At the r2SCAN+rVV10 with HSE06 band edges level, a Fm-3m Ca(111)/P63/mmc InSe(0001) Schottky contact (remark: this method failed a lab check: a barrier's change between two metals on one substrate) shows an n-type Schottky barrier of 0.94 eV and a p-type Schottky barrier of 0.18 eV.

According to r2SCAN+rVV10, Fm-3m SrF2(111)/Pm-3m RuAl(111) (remark: this method missed its lab check) has a film electronic permittivity (out-of-plane) of 2.18.

At the a dielectric-dependent hybrid with spin–orbit coupling level, β-Al0.75Ga1.25O3/β-Al1.25Ga0.75O3 on β-Al1.25Ga0.75O3(001) shows a CBM of the second layer relative to the first layer of 0.506 eV, a theoretical bandgap of the first layer of 6.058 eV and a theoretical bandgap of the second layer of 6.701 eV.

At the r2SCAN with HSE06 band edges level, a ScB12/AlGaN2(10-10) Schottky contact (remark: this method failed its lab check) shows an n-type Schottky barrier of 1.68 eV and a p-type Schottky barrier of 2.51 eV.

At the r2SCAN+rVV10 level, RuAl(110)/WB(112) shows a reversible work per unit area to separate the interface into two free surfaces of 4.66 J/m2, a work of adhesion (capped at twice the metal surface energy) of 4.66 J/m2, a contact angle (CA) of 43 ° and an interfacial separation of 1.73 Å.

At the r2SCAN+rVV10 with HSE06 band edges level, an I-4 Ni3P(110)/Fm-3m GeTe(100) Schottky contact (remark: this method failed a lab check: a barrier's change between two metals on one substrate) shows an n-type Schottky barrier of 0.33 eV and a p-type Schottky barrier of -0.04 eV.

According to HSE06 with r2SCAN's spin-orbit shift, the 2D heterostructure GeS/HfS2 has a theoretical bandgap of the bottom layer of 2.007 eV and a theoretical bandgap of the top layer of 2.380 eV.

At the r2SCAN with hybrid band edges level, the interface between amorphous TiO2 and Si(001) (remark: a learned potential made the glass; doubtful; this method failed its lab check) shows an E_c(insulator) − E_v(semiconductor) of 1.20 eV.